Computed values

A Zn atom (bonded to 3 O at 1.90 to 1.94 Å) in amorphous In-Ga-Zn-O (In:Ga:Zn = 2:1:1) (pristine, quenched model 3) was studied in HSE06 on r2SCAN geometries (remark: such values missed their lab check; a learned potential made the glass), where its QCC C_Q for Zn-67 equals 53.9 MHz.